Calculated properties

crystal & case & method & remark & binding energy before reaction (negative if bound) [eV] & ΔE$_{rxn}$ from the separated reactants to the product [eV] \\
\hline
clean InN(10-10) & reaction GeH4(g) → GeH3* + H* (dissociative adsorption; GeH3 goes to the N atom and H to the In atom) at two top atoms that face each other across a trough (bare In and bare N), 1.61 nm² cell & HSE06-D3(BJ)//r²SCAN+rVV10 & not checked against measurements & -0.54 & -1.68 \\